formula	case	theory	remark	C_Q (e²qQ/h) of ¹¹⁵In [MHz]
amorphous InGaZnO4 (cooled at 3 K/ps)	In atom (bonded to 5 O at 2.06 to 2.51 Å), defect-free, quenched sample 3	r2SCAN with semicore states	such values missed their lab check, which had only other elements; a learned potential made the glass	201